Simulation summary

| compound | symmetry | system | functional | remark | result |
|---|---|---|---|---|---|
| ruthenium monosilicide (RuSi) | Pm-3m, #221 | iodine interstitial, I on the Si site with the host atom pushed off it, p(HI) = p(H₂) = 1 bar, assuming no compound formation | r²SCAN | not checked against measurements; the small cell strains the interstitial, raising its energy | log10 of the equilibrium concentration of dissolved I in atoms per host atom at 100 °C -174.7; log10 of the equilibrium concentration of dissolved I in atoms per host atom at 400 °C -98.8; log10 of the equilibrium concentration of dissolved I in atoms per host atom at 800 °C -63.6 |
| HF/H₃O⁺ attack on the Si-N bond of SiF₂-NH in the cyclic Si3N4 model cluster SiF₂NH(SiH₂NH)₃ in aqueous solution | - | with 3 extra water molecules treated explicitly, 1 mol L⁻¹ preassembled etchant, via an associative pathway | ωB97M-V/C-PCM//B3LYP-D4 | this method missed its lab check; the change with temperature is unreliable; another path, with a much lower barrier, may be taken instead; ωB97M-V's Si-N barriers are far below those from measured etch rates | log10 k (Eyring, per bond, k in s⁻¹, 80 °C, 1 M preassociated etchant) 5.2 |
| baddeleyite-type hafnium oxide | - | titanium substituting for hafnium complexed with barium substituting for hafnium, ground-state configuration in each charge state | r²SCAN | not checked against measurements | relaxation volume at charge -3, Fermi level at the top of the valence band 22.5 Å^3; relaxation volume in charge state -3 with the Fermi level at the conduction band minimum 19.9 Å^3 |
| slab of Si(110) whose top-layer atoms are each capped with one H | - | etch step (*Si)(*SiH)2Si• + COF2(g) → (*Si)(*SiH)2SiF + COF(g) (the dangling bond taking F from COF2), 1.25 nm² slab model | r2SCAN+rVV10 | - | Si-F distance at the transition state (a bond that the reaction forms) 2.10 Å; scissile F–C bond length in the transition structure 1.54 Å; ν_imag(TS) (lower bound) 672 cm⁻¹ |
| non-crystalline Si₃N₄ with 4.3 F and 4.3 NH terminations per nm² | - | N atom (bonded to 2 C and Hf, and to Si of the surface) of intact adsorbed Hf(NMe2)4, surface coverage 0.86 nm⁻² | r2SCAN+rVV10 | one small patch, and a learned potential made the glass; the surface is metastable, as it has a lower form | d(N–C) 1.48 Å; d(N–Hf) 2.31 Å; N(adsorbate)-Si(surface) bond distance 1.96 Å; height h above the top non-H atom of the adsorbate-free slab 0.3 Å |
| amorphous SiO2 on amorphous InGaZnO4 (model 2) | - | Zn atom (bonded to 2 O at 1.91 to 1.93 Å and 1 N at 1.92 Å; bonded to the added N; 1.0 Å into the amorphous InGaZnO4 from the interface) at an O vacancy with 2 N in place of 2 O beside it (charge 0; 2.6 Å into the amorphous InGaZnO4 from the interface) in a stack | r2SCAN ΔSCF on HSE06 geometries | atoms' shifts narrowly missed their lab check; one small model of the interface; includes a wider rearrangement of the stack; atoms move off their sites | Zn 2p core-level shift relative to the same atom in the defect-free structure -0.37 eV |
| titanium disilicide (TiSi₂) | Cmcm, #63 | one He atom captured by the Si monovacancy, energetically preferred site on the Si sublattice | RPBE on rescaled r2SCAN geometries | not checked against measurements | common logarithm of the vacancy content per matrix atom that puts half of the He in He–vacancy complexes at 100 °C -31.4; common logarithm of the vacancy content per matrix atom that puts half of the He in He–vacancy complexes at 400 °C -17.9; common logarithm of the vacancy content per matrix atom that puts half of the He in He–vacancy complexes at 800 °C -11.7 |
| monoclinic zirconia | P2₁/c, #14 | iridium substituting for zirconium, charge +2, spin 3/2, about C1 symmetry, nucleus: Zr with 7 O at 2.04 to 2.25 Å, 3.23 Å from the atom with the most spin | DD-PBE0 on HSE06 geometries | not checked against measurements | CQ(⁹¹Zr) 21.4 MHz |
| Cl at the [1-10] Σ11 (113) symmetric tilt grain boundary in bcc W | - | 1 solute atom per 1.00 nm² | PBEsol | only its sign in r2SCAN was checked against measurements | Rice-Wang ΔW_sep per solute, most favorable free-surface site on either side of the fracture (< 0 embrittling) -4.21 eV |
| beta-gallium oxide | - | gallium self-interstitial complexed with calcium substituting for gallium, charge +1, spin 1/2, on the Ga site with 6 O at a mean 2.00 Å, about C1 symmetry, nucleus: O with 3 Ga at 1.82 to 1.84 Å, 1.82 Å from the atom with the most spin | r2SCAN on HSE06 geometries | this charge is never the stable one; in a test radical the isotropic part was over 25% off the all-electron value | ¹⁷O hyperfine coupling (Axx + Ayy + Azz)/3 -83.3 MHz; anisotropic ¹⁷O hyperfine coupling constant b (A∥ = a + 2b) -7.78 MHz |
| intermediate formed when PtH(CH₃)(CO)₂ undergoes gas-phase ligand exchange with SiH₄ to yield PtH₂(CO)₂ and SiH₃CH₃ | - | 2S+1 = 1, sole reacting bonds present: Pt–C (reactant side), Pt–H (product side) | ωB97M-V//ωB97X-D3(BJ) | not checked against measurements | enthalpy minus the summed enthalpies of the isolated reactants, all at 298 K 2.7 kJ mol⁻¹ |
| interstitial molecular O₂ in amorphous In-Ga-Zn-O with In:Ga:Zn of 3:1:2 | - | at a site beside a void where it rests at charge 0 as a triplet O₂ molecule, O–Zn bonds of 2.27 Å and 2.13 Å, Fermi level at the conduction band minimum, against O₂ gas | DD-PBE0 | a learned potential made the glass; not checked against measurements, and a related check on crystals missed; without dispersion; one site in one model; includes a lasting rearrangement of the glass | formation energy at charge -1 0.15 eV; formation energy at charge -2 -0.45 eV |
| T-phase (P42/nmc) Hf₀.₅Zr₀.₅O₂ (100) film with 8 layers of metal ions and vacuum on both sides | - | indices defined for lattice constants 3.6, 3.6, 5.2 Å, hafnium and zirconium occupying alternate planes, double-sided adsorption with 1 HCl per side in a 37 Å² cell | PBEsol on r2SCAN+rVV10 geometries | not checked against measurements; sensitive to the arrangement of H | absolute vacuum-level difference between the two surfaces 0.00 eV |
| hexagonal gallium nitride | - | manganese substituting for gallium complexed with lithium substituting for gallium, charge -1, Cs symmetry, local vibrational mode: the 7th highest of 7, in a phonon gap | r²SCAN | its lab check passed, but had no case like this | Δω_harm (⁷Li → ⁶Li at the defect) 25.9 cm⁻¹ |
| As dangling bond backed by one each of Al, Ga and In, with an Cl atom added, near the interface of Al₂O₃ on As-terminated In₀.₅Ga₀.₅As(001) | - | 1.1 Å inside the In₀.₅Ga₀.₅As from interface 1, where its top As-terminated (001) surface meets Al₂O₃ | r²SCAN | one site in one model; shallow levels aren't counted; a lower structure may be missing; the passivant doesn't stay bonded at the defect; the defect moves or rebonds away from this site | defect charge q stable over the whole In₀.₅Ga₀.₅As bandgap 0.00 e |
| B1 MgO with 1 of its Mg atoms replaced by Hf and 1 Mg site left vacant, in 16 formula units | - | lowest-energy arrangement found, stress-free relaxation, SG I4/mmm, pseudocubic axes chosen so a ≤ b ≤ c, single domain at 0 K with strain fixed | PBEsol | the same calculation in r2SCAN+rVV10 missed its lab check; r2SCAN+rVV10 misses the rise in permittivity seen in real (Be,Mg)O films | ⟨εs⟩ 11.7; total (electronic + ionic) dielectric constant along a 11.5; zero-frequency dielectric constant for E ∥ b 11.5; εc(0) 12.1 |
| polar orthorhombic Hf₀.₅Zr₀.₅O₂ (space group 29) with cation-site Mg at 6.25% and compensating O vacancies on 3.12% of the O sublattice | - | εxx = εyy = +2% referred to the polar phase's (111) plane, this phase's own lowest-energy orientation, one SQS realization, Hf₁₅Zr₁₅Mg₂O₆₂ | HSE06 on r2SCAN+rVV10 geometries | not checked against measurements | computed energy band gap (counting any defect levels) 5.46 eV |
| Ti₂AlN | P6₃/mmc, #194 | antimony substituting for nitrogen | optB86b-vdW on r2SCAN geometries | not checked against measurements | E_sol(Sb) vs. bulk Sb and N₂ 9.54 eV |
| single-layer α-In₂Se₃-structured Ga₂Se₂Te with atomic planes Se/Ga/Se/Ga/Te from the bottom up | - | polar form = fourfold metal below, reversed form = fourfold metal above, evaluated at the polar form's lattice | r2SCAN+rVV10 | not checked against measurements | distance from 6-fold coordinated gallium to the nearest selenium atom 2.55 Å; max. Ga-Se distance (Ga CN = 6) 2.75 Å; Ga–Se bond length for Ga in 4-fold coordination 2.33 Å; Ga–Te bond length for Ga in 4-fold coordination 2.61 Å |
| fluorinated α-Al2O3(0001), with 15.3 bridging F per nm², then modified (O replaced by 2 F: 2.2 per nm²) | - | recoil ejection of AlF from the surface, surface-normal impulse toward the vacuum on all of AlF, linked to the slab by 4 Al–F bonds, its Al located 1.34 Å below the uppermost atom, 1.37 nm² cell at 0 K | r2SCAN molecular dynamics | not checked against measurements; the threshold for a recoil of one of its atoms alone could be quite different | ejection threshold energy, Al leaving as AlF₂ 13.0 eV |
| tetragonal strontium titanate | - | rhenium substituting for titanium, charge 0, spin 3/2, about C4h symmetry | PBEsol on HSE06 geometries | some of the distortion may be the host's own | N↑ − N↓ summed over all O atoms 0.70 electrons; N↑ − N↓ summed over all Re atoms 1.47 electrons; N↑ − N↓ summed over all Sr atoms 0.04 electrons; N↑ − N↓ summed over all Ti atoms 0.79 electrons |
| bare InAs(001)-β2(2×4) | - | reaction In(CH3)3(g) → In(CH3)2* + CH3* (dissociative adsorption) at the two atoms of one dimer (bare As and bare As), dimer in the top layer, surface cell of 2.96 nm² | HSE06-D3(BJ)//r2SCAN+rVV10 | not checked against measurements | ΔE_ads before reaction (negative if bound) -0.91 eV; reaction energy relative to the separated reactants -1.84 eV |
| α-quartz SiO2 | P3221 | Zr on Si's site next to interstitial Li, net spin 1 μB at charge 0 and 0 μB at charge -1 | DD-r2SCAN | a lower electronic state was found; such values missed their lab check | optical ionization energy (vertical) for electron detrapping from charge -1 6.21 eV; vertical PL energy, valence band hole captured by the defect at q = -1 4.37 eV |
| a-GaZnO (Ga:Zn = 1:2) | - | Zn atom (bonded to 4 O; 3.44 Å from the defect) at interstitial H (charge -1; as a hydroxyl; nearest metals Ga at 2.3 Å, Zn at 2.4 Å, Ga at 2.6 Å, Ga at 2.7 Å and Zn at 2.8 Å) | HSE06 on r2SCAN geometries | such values missed their lab check; a learned potential made the glass; it may ionize in a larger cell; metals trap two of the electrons, and in HSE06 such forms are almost never as stable as charge +1 | C_Q(⁶⁷Zn) 18.6 MHz |